First-principles data

Formula  Symmetry  Functional  Remark  Result
titanium niobium silicide Ti2Nb2Si3  R-3m, No. 166  MACE-MPA-0 (machine-learned potential)  without LO-TO splitting  maximum zone-center phonon frequency (no LO-TO splitting) 353 cm^-1
AlIn7N4P4  P3m1, No. 156  PET-OMat-S (machine-learned potential)  -  formation energy from the elements 0.0 eV/atom